Calculated properties

formula & space group & method & calculated minimum direct band gap [eV] & calculated E$_g$ (with SOC) [eV] \\
\hline
ordered W$_{0.25}$Mo$_{0.75}$Te$_2$ & P6$_3$/mmc, #194 & HSE06 & 1.28 & 1.12 \\